First-principles data

| crystal | space group | theory | surface energy σ [J/m^2] |
|---|---|---|---|
| ordered Hf0.5Ti0.5Al(112) surface | I4/mmm, No. 139 | r²SCAN | 1.7 |